Simulation summary

Crystal & Space group & Case & Method & Remark & Result \\
\hline
Ta4Cu2Ni & Cmmm & - & DFT (LDA) & - & theoretical band gap 0.00 eV \\
monoclinic Ba$_{2}$N$_{2}$F & No. 15 & - & DFT-PBEsol & - & volume 19.1 Å³/atom \\
tetragonal Ba$_{2}$GeO$_{4}$ & No. 139 & on the lattice of Ba2SnO4 & hybrid DFT (HSE06) & - & theoretical smallest direct gap 3.917 eV \\
hexagonal CrC$_{2}$ & No. 191 & - & DFT (LDA) & not the ground state; doubtful & formation energy 0.86 eV/atom \\
ScZrSnN & P-6m2 & - & DFT (r2SCAN) & - & formation energy -1.35 eV/atom \\
monoclinic AuNbTa$_{3}$ & No. 8 & - & MACE-MPA-0 (machine-learned potential) & - & transverse speed of sound in a polycrystal 1.804 km/s; elastic Debye temperature 231.3 K \\
Ti2Al5Ag & Amm2 & - & hybrid DFT (HSE06) & - & theoretical band gap 0.00 eV \\
Cs2PuCl6 & P-3m1 & - & PBE0 & - & theoretical band gap 3.81 eV \\